Computed values

DFT (r2SCAN) predicts that Ta4CoCuAl4 [Amm2, orthorhombic] has a lowest optical phonon at the zone centre (negative if imaginary) of 89.59 cm⁻¹.

hybrid DFT (HSE06) gives Ti7Al [P4/mmm, tetragonal] a volume of 17 Å³/atom.